First-principles data

With DFT (PBEsol), we obtain for a neutral Al-on-Cu antisite (site 2 of 3) in Pt-Cu-Al compound PtCu₃Al₆ (P3m1) (30-atom host supercell, chemical potentials taken from the elemental phases) a ΔE_f of 1.49 eV. With DFT (PBE), we obtain for the (001) face of tantalum niobium germanide Ta₂NbGe₆ (C222) (thickness t = 20.4 Å) a surface formation energy of 1.74 J/m². With DFT (PBEsol), we obtain for the (010) surface of Hg5SeTe4 (Cm) (9.1 Å film) a surface formation energy of 0.17 J/m². With r2SCAN+rVV10, we obtain for a neutral Se vacancy in α-SnSe (Pnma) (32-atom cell, Se-rich) (remark: doubtful: it includes the strain energy of another functional's geometry) a ΔE_f of 2.60 eV. With DFT (PBE), we obtain for the (100) face of iridium nickel silicide IrNiSi₂ (Pmn2₁) (thickness t = 5.2 Å) a surface formation energy of 1.91 J/m². Calculations on a neutral P-site vacancy in palladium thiophosphate (Pd₃P₂S₈) (P3̄m1) (supercell size: 26 atoms) with PBE+D3(BJ) (remark: doubtful: the moment doesn't fit the electron count, so bands are partly filled on this k-mesh) yield a total magnetization of the cell of 0.875 Bohr magnetons and a maximum spin magnetic moment on a single atom of 0.189 Bohr magnetons. Calculations on the (112̄0) face of In-Au-Bi compound InAu₂Bi (P6̄m2) (thickness t = 4.4 Å) with DFT (PBE) yield a work function Φ of 4.04 eV. Calculations on the (001) NaCl-type lithium bromide surface (thickness t = 10.8 Å) with SCAN yield an ionization potential of 6.94 eV. With RPBE, we obtain for a Cd atom occupying an Ag lattice site in silver selenide AgSe (F4̄3m) (1 in every 16 substituted) a DOS near E_F (about ±0.4 eV) of 0.836 states/eV per atom. Calculations on the (112̄0) ordered Ga₀.₅Al₀.₅Sb surface (P3m1) (thickness t = 8.8 Å) with PBE0@PBE yield a calculated energy gap of 2.08 eV. With DFT (r2SCAN), we obtain for a neutral C-site vacancy (site 3 of 6) in C6 Nb1 Ta2 Ti2 V1 (Amm2) (24-atom host supercell, chemical potentials taken from the elemental phases) a ΔE_f of 0.71 eV. Calculations on a Hf atom occupying a Ti lattice site in ordered Zr₀.₅Ti₀.₅H (Pmmm) (1 in every 8 substituted) with DFT (PBEsol) yield a DOS near E_F (about ±0.4 eV) of 0.598 states/eV per atom. Calculations on a Sb atom occupying a S lattice site (3-fold site) in a sheet of bismuth trisulfide (Bi₂S₃) (1 in every 18 substituted) with r2SCAN+D3(BJ) (remark: doubtful: it includes the strain energy of another functional's geometry) yield a substitution energy of 2.16 eV. Calculations on an I atom occupying a Se lattice site (site 2 of 4) in ordered W₀.₇₅Mo₀.₂₅Se₂ (P6̄m2) (1 in every 32 substituted) with rVV10 yield a substitution energy of 1.63 eV. Calculations on the (110) B3 magnesium selenide surface (thickness t = 4.2 Å) with DFT (PBEsol) yield a nearest-neighbor distance averaged over all atoms of 2.497 Å, a film thickness t from the outermost nuclear positions of 2.429 Å and a shortest interatomic distance d_min of 2.497 Å. Calculations on the (010) surface of TaNbW2O8 (Cmm2) (3.5 Å film) with DFT (r2SCAN) (remark: doubtful: it includes the strain energy of another functional's geometry) yield a surface formation energy of 1.29 J/m². Calculations on a two-dimensional crystal of 2H-tin(IV) sulfide (P3̄m1) (5-layer stack) with HSE06@PBE yield a calculated energy gap of 2.16 eV. In experiments on SnS2 (P-3m1), the band gap is 2.27 eV (monolayer). Calculations on a neutral Ga-on-In antisite (site 1 of 2) in ordered InGa₀.₅Al₀.₅O₃ (R3) (40-atom host supercell, chemical potentials taken from the elemental phases) with DFT (PBE) yield a ΔE_f of -0.51 eV. With DFT (PBEsol), we obtain for ordered Ba₀.₂₅Sr₀.₇₅ (Fm3̄m) a volume per atom of 52.9 Å^3/atom. With DFT (r2SCAN), we obtain for a neutral Al-on-Ti antisite (site 3 of 3) in Ti3WAl8 (Amm2) (36-atom cell) a DOS near E_F (about ±0.4 eV) of 0.471 states/eV per atom. With SevenNet-0 (machine-learned potential), we obtain for As1 In3 P1 Sb1 (C2) a volume per atom of 30.6 Å^3/atom. With DFT (r2SCAN), we obtain for GaScSb2SeTe5 (Pm) (remark: doubtful) a hole conductivity effective mass (directional harmonic mean) of 0.512 mₑ. Calculations on a Co atom occupying a Fe lattice site in CsCl-type TiFe (x_Co = 6.25%) with PW91 yield a DOS near E_F (about ±0.4 eV) of 0.458 states/eV per atom. With DFT-LDA, we obtain for the (112̄0) ordered Ga₀.₅Al₀.₅P₀.₅Sb₀.₅ surface (R3m) (thickness t = 4.1 Å) an ionization potential of 5.55 eV.